First-principles data

Formula; Space group; System; Theory; Enthalpy of formation [eV atom⁻¹]
stannite Cu2CdSiTe4; I-42m; -; HSE06; -0.3
wurtz-stannite Cu2MgSiSe4; -; -; r2SCAN; -0.6
Er2Cu(SO4)2(SeO3)2; P-1; -; r2SCAN+U; -2.0
NbV2P; P42/n; no spin; r2SCAN; -0.7
VCo; Pm-3m; -; r2SCAN; -0.2
TaGaAl2; I4/mmm; -; r2SCAN; -0.3
TiFeCoSi; F-43m; -; r2SCAN; -0.6
In2GeTe; I-42d; -; r2SCAN; -0.2